First-principles data

Within r2SCAN, hexagonal Lu2Pt3Ge (space group P63/mmc, hexagonal) is found to have a net magnetic moment of 0.00 μB/atom.